Task: estimate the PBEsol on HSE06 geometries result for W_Ti in rutile TiO₂ (charge 0, spin 1, about Cs symmetry, nucleus: Ti with 6 O at 1.88 to 2.01 Å, 2.89 Å from the atom with the most spin) (remark: hardly checked against measurements for such a metal; much of the isotropic part may be the PAW potential's error; the orbital term is left out, and may be large).
Answer: isotropic hyperfine parameter a for ⁴⁷Ti 1.53 MHz

Q: What does DFT (r2SCAN) give for Sn_Ga–Cd_Ga in wurtzite GaN (charge 0, atom: Sn with 4 N at 2.01 to 2.05 Å, part of the defect)?
A: The net Bader charge on Sn in the ground state is 2.00 e.

Q: What does PBE0-D3(BJ)//ωB97X-D3(BJ) give for the gas-phase dissociative ionization e⁻ + CrCp(NH2) → CrCp⁺ + NH2 + 2 e⁻ (remark: not checked against measurements)?
A: The thermochemical reaction threshold ΔE(0 K) is 9.92 eV.

Q: What does DFT (r2SCAN) give for Mg substituting for Sc at the Σ11 (113)[1-10] symmetric tilt grain boundary in L12 Al3Sc (one solute atom per 1.11 nm²) (remark: not checked against measurements)?
A: The impurity segregation energy at the most favourable site with respect to a substitutional lattice site in bulk Al₃Sc (negative = exothermic) is -0.67 eV.

Task: estimate the HSE06 + one-dimensional multiphonon theory result for interstitial C in monoclinic ZrO2 [P21/c] (net spin 1 μB at charge -3 and 0 μB at charge -4, in a metastable form at charge -4) (remark: one charge is never the lowest (negative U); the same atoms are lower as another defect; the repulsion is overstated; such values missed their lab check badly, and real capture can be far faster).
Answer: electron capture cross-section σn at 300 K via direct multiphonon emission, defect charge q = -3 before capture 1.6e-19 cm², electron capture cross-section σn at 150 K via direct multiphonon emission, defect charge q = -3 before capture 5.3e-21 cm², electron capture cross-section σn at 450 K via direct multiphonon emission, defect charge q = -3 before capture 7.1e-19 cm², electron capture coefficient Cn at 300 K by direct multiphonon capture, initial charge state -3 1e-12 cm³/s and thermal activation energy of σn near 300 K, electron capture at q = -3 0.11 eV

Task: estimate the optB86b-vdW result for a bilayer of ZrSSe (Se-Zr-S from the bottom) on ZrS2 in AbC BaC stacking (sites lettered from the bottom, anions in capitals, strained to a common lattice) (remark: not checked against measurements).
Answer: Ev vs. top-surface vacuum level -5.909 eV and CBM energy referenced to the top-surface vacuum level -5.476 eV

Q: What does hybrid DFT (HSE06) give for S_O–Hf_Si in alpha-quartz SiO₂ (charge +3, spin 1/2, about C1 symmetry, nucleus: O with 2 Si at 1.62 to 1.63 Å, 2.78 Å from the atom with the most spin)?
A: The p contribution to the site's PAW-sphere spin magnetisation is 0.027 electrons.

Task: estimate the DFT (PBEsol) result for V_Zn–Cd_Zn in zinc-blende ZnS [#216] (in the lowest form on its migration path) (remark: a rival form or path lies close; not checked against measurements).
Answer: Ω_rel for q = -2 with EF at the valence-band maximum -2.2 Å3 and relaxation volume ΔV_rel of the -2 charge state, Fermi energy at the conduction band edge -19.7 Å3